We ran PBE on SrIrAl$_{4}$Si$_{2}$ (P4/mmm, No. 123) and found that its V/N is 18.8 Å3/atom.